DFT results

A two-dimensional structure of SnSSe (lattice parameters set to PtSSe values) was studied in DFT-r2SCAN (remark: doubtful), where its electron affinity (EA) equals 5.14 eV.
Within WC, a two-dimensional structure of WMoO6 (uniaxial strain ε_yy = +2%, y in-plane and ⊥ shortest lattice vector) (remark: doubtful) is found to have an electron affinity (EA) of 7.30 eV.
A sheet of GeS (on the lattice of GeSe) was studied in DFT-PBEsol, where its electron affinity (EA) equals 3.60 eV.
Within DFT (LDA), a two-dimensional structure of Sn2Ge2Se5S3 (both in-plane lattice constants changed by +1.2%) (remark: doubtful) is found to have an electron affinity (EA) of 5.96 eV.